Calculated properties

HSE12 predicts that BaZn4La intermetallic (No. 216) has a density of states within about 0.2 eV of the Fermi level of 0.632 states/eV per atom.